{"compound": "Ti2MnFeIr2Al2", "space_group": "P-4m2", "system": "on the lattice of Hf2MnFeIr2Al2", "method": "r²SCAN+rVV10", "density of electronic states g(E) within roughly 0.2 eV on either side of the Fermi level [states/eV per atom]": 0.505, "spin polarization near EF [%]": 15.40, "largest local spin magnetic moment μ_spin [μB]": 3.952}